Simulation summary

crystal; symmetry; method; remark; K_0 [GPa]; expt.
CuMn₂InTe₄; I4̄2m, no. 121; MACE-MPA-0 (machine-learned potential); -; 40; -
NbSiC₂; P6₃mc, no. 186; SevenNet-l3i5 (machine-learned potential); -; 179; -
TiSiO₄ (titanium orthosilicate); Cmmm, no. 65; MACE-MPA-0 (machine-learned potential); -; 248; -
Si₃CSn₂; P3m1, no. 156; LDA; -; 86; -
WMo3S8; Imm2; MACE-MPA-0+D3(BJ) (machine-learned potential); -; 74; -
Au₃As; Pm3̄m, no. 221; PBEsol; doubtful; 148; -
MoRu₂Ni; P6̄m2, no. 187; PET-OMat-S (machine-learned potential); -; 244; -
InGaPSb; R3m, no. 160; PBE; -; 51; -
SnO; Fm-3m; PBEsol; -; 106; SnO (P4/nmm): bulk modulus = 35 GPa
PbBi; P4/mmm; PBEsol; -; 51; -
InGaAlSb3; Cm; PET-OMat-S+D3(BJ) (machine-learned potential); -; 47; -
beta-brass (CuZn); Pm-3m; PET-OMat-S (machine-learned potential); -; 115; bulk modulus = 116.1 GPa (298 K, adiabatic, from single-crystal elastic constants, ultrasonic)